Computed values

rock salt lithium fluoride(110) slab, 7.2 Å thick | SevenNet-l3i5 (machine-learned potential) | specific surface energy 0.76 J/m2; vs lab value: LiF (Fm-3m): surface energy = 0.34 J/m² (single crystal)